bare W(110), Si2Cl6 adsorbed on a full inhibitor layer of butanethiol (bound by BuSH → C4H9* + S* + ½ H2; 2.7 per nm²), less one molecule per cell,, 1.48 nm² cell
functional: r2SCAN+rVV10
shortest Cl–W distance between the molecule and the surface (Cl in the molecule, W in the surface): 2.90 Å
height of the precursor's Si relative to the undisturbed layer's topmost non-H atom: 1.3 Å
net Bader charge on the adsorbed molecule: -0.12 e